Calculated properties

* lead titanate (PbTiO<sub>3</sub>) (Pm): DFT-PBE computed largest energy gap near the Fermi level 1.924 eV, computed E<sub>gap</sub> (HOMO-LUMO) 1.924 eV
* SnSi<sub>5</sub>Ge<sub>6</sub> (P-4m2): GFN1-xTB (tight binding) second-order elastic constant C<sub>44</sub> 40.35 GPa